Calculated properties

We ran DFT-HSE06 on the (11-20) surface of V2CSn MAX phase (space group P63/mmc) (7.7 Å film) and found that its computed band gap is 0.0 eV.

When a LaFeIrSi₂(100) slab (space group I4̄m2, #119) (6.1 Å film) is calculated with DFT-HSE06, the computed band gap is 0.0 eV.